{"formula": "bare (001) surface of C54-TiSi2", "case": "surface Ti atom (bonded to 8 Si, and to Cl and Ta of the adsorbate; level with the adsorbate-free surface's top heavy atom; one of 2 alike) beside reacted TaCl5 (split into Cl4Ta (on Si and Ti) and Cl (on Ti)), coverage 0.64 × 10¹⁴ cm⁻²", "xc": "r2SCAN ΔSCF on r2SCAN+rVV10 geometries", "remark": "its lab check passed, but had no case like this; the thin slab distorts; the surface is metastable, as it has a lower form; other products may be lower", "core-level Ti 2p3/2 binding-energy shift (relative to the substrate's own line) [eV]": 0.66, "initial-state part of the Ti 2p3/2 shift (relative to the substrate's own line) [eV]": 0.96, "final-state (screening) part of the Ti 2p3/2 shift (relative to the substrate's own line) [eV]": -0.30}
{"formula": "fully oxygen-covered TiN(111), with the O adatoms extending the N sublattice and a third of them carrying H", "case": "surface Ti atom (bonded to 2 O and 3 N, and to N of the adsorbate; 1.1 Å below the adsorbate-free surface's top heavy atom; one of 2 alike) beside intact adsorbed NO, coverage 1.08 × 10¹⁴ cm⁻²", "xc": "RPBE ΔSCF on r2SCAN+rVV10 geometries", "remark": "its lab check passed, but had no case like this; an idealized termination; a bond of the surface opens", "core-level Ti 2p3/2 binding-energy shift (relative to the substrate's own line) [eV]": 0.31}